When Zr4Ga2BC [P2/m, No. 10] is calculated with r2SCAN+SOC (remark: doubtful: it includes the strain energy of another functional's geometry), the formation energy referenced to the R-3m phases of Zr2GaC and Zr2GaB is 0.545 meV atom⁻¹.